First-principles data

H diffusion along a Σ9 symmetric tilt grain boundary in bcc Mo with (221) boundary plane and [1-10] tilt axis / RPBE (remark: the same calculation in r2SCAN missed its lab check) / hydrogen interstitial migration energy in the [1-10] direction 0.50 eV / hydrogen interstitial migration energy in the [11-4] direction 0.67 eV